1. monoclinic ordered Ga0.4Al0.6N [C2/m, no. 12], neutral v_Al center (site 2 of 2), 40-atom supercell, elemental reference states: DFT-LDA (remark: doubtful: it includes the strain energy of another functional's geometry) formation energy 7.34 eV
2. triclinic Mg1 Pb3 S3 Se1 [P1, no. 1], neutral v_Pb center (site 1 of 3), 32-atom supercell, elemental reference states: DFT (PBEsol) formation energy 2.05 eV
3. cubic Mg1 Ni4 Sc1 [F-43m, no. 216], neutral v_Ni center, 24-atom supercell, elemental reference states: LAK (remark: doubtful: it includes the strain energy of another functional's geometry) formation energy 1.62 eV
4. Hf7TaC6N2 [Cm], neutral Hf vacancy (site 6 of 7), 48-atom cell, from the pure elements: PET-OMAD-S (machine-learned potential) formation energy 8.03 eV
5. Hf2Pd3Ag [P4mm], neutral Ag vacancy, 24-atom cell, from the pure elements: PET-OMat-S (machine-learned potential) formation energy 1.51 eV
6. trigonal ordered Hf0.75Ti0.25S0.5Se1.5 [P3m1, no. 156], neutral v_Hf center (site 1 of 3), 48-atom supercell, elemental reference states: DFT (PBEsol) (remark: doubtful: it includes the strain energy of another functional's geometry) formation energy 7.25 eV
7. orthorhombic Sb1 Sc5 Si2 [Fmmm, no. 69], neutral Si_Sb center, 32-atom supercell, elemental reference states: r²SCAN+SOC (remark: doubtful: it includes the strain energy of another functional's geometry) formation energy 0.73 eV
8. Rb2CuTaS4 [Fddd], neutral S vacancy, 32-atom cell, from the pure elements: HSE06 hybrid DFT (remark: doubtful: it includes the strain energy of another functional's geometry) formation energy 3.60 eV